Simulation summary

Within PBE0-D3(BJ), the gas-phase reaction ZrCp2Br2 → ZrCp2Br + Br is found to have a Zr-Br internuclear distance to the outgoing ligand in the undissociated reactant of 2.581 Å, a total Wiberg-Mayer bond index to the leaving ligand of 0.87, a k_rel (relaxed force constant) of the bond undergoing dissociation of 140 N/m, a q_Bader(leaving ligand) in the reactant of -0.64 e and an electronic dissociation energy to unrelaxed fragments of 414 kJ/mol.